First-principles data

GGA-PBEsol predicts that MnTe [Cmc21] (+0.8% uniaxial strain along [100]) has a longest Te–neighbour distance in the first coordination sphere of 2.667 Å.

HSE predicts that Cd4BeSe3Te2 [Imm2] (pressurized to 2 GPa) has a longest Te–neighbour distance in the first coordination sphere of 2.772 Å and a relative change in volume ΔV/V0 of -3.667 %.

HSE predicts that ZnCd3Se3Te [Cm] (+1.5% uniaxial strain parallel to [100]) has a longest Te–neighbour distance in the first coordination sphere of 2.815 Å and a ⟨ε⊥⟩ of -0.499 %.

r²SCAN gives Hg2Cd2SeS2Te [Pm] (+1% uniaxial strain parallel to [010]) a longest Te–neighbour distance in the first coordination sphere of 2.842 Å and a ⟨ε⊥⟩ of -0.367 %.